Calculations on a Zn atom (neighbours O at 1.95, 1.99, 2.06 and 2.12 Å; nearest metal Zn at 2.86 Å; 2.29 Å from the defect) at interstitial H (charge 0; as H on metal; nearest metals Zn at 1.7 Å, Zn at 2.3 Å, In at 2.7 Å, Ga at 2.7 Å and Zn at 3.0 Å) in amorphous In-Ga-Zn oxide (In:Ga:Zn = 1:1:2) with HSE06 on r²SCAN geometries (remark: a learned potential made the glass; the isotropic part lacks core polarization; this form is never the stable one in HSE06) yield a ⁶⁷Zn Fermi contact coupling constant of -18.0 MHz, a smallest-magnitude principal value of the ⁶⁷Zn hyperfine tensor of -16.8 MHz, a ⁶⁷Zn hyperfine tensor eigenvalue of second-largest magnitude of -18.4 MHz and a ⁶⁷Zn HFC tensor principal value of greatest magnitude of -18.7 MHz. Calculations on a Zn atom (neighbours O at 1.91, 1.92 and 2.01 Å; nearest metal Zn at 3.01 Å; 2.0 Å from the defect) at an O vacancy (charge +1; the missing O was bonded to 1 In and 3 Zn; nearest metals Zn at 1.8 Å, Zn at 2.0 Å, Zn at 2.4 Å, In at 2.6 Å and Zn at 3.1 Å) in amorphous indium-zinc oxide (1:3 In:Zn) with DFT (r2SCAN) (remark: not checked against measurements; a learned potential made the glass; it may ionize in a larger cell; the isotropic part lacks core polarization; this form is never the stable one in HSE06) yield a ⁶⁷Zn Fermi contact coupling constant of 130 MHz, a smallest-magnitude principal value of the ⁶⁷Zn hyperfine tensor of 121 MHz, a ⁶⁷Zn hyperfine tensor eigenvalue of second-largest magnitude of 124 MHz and a ⁶⁷Zn HFC tensor principal value of greatest magnitude of 143 MHz.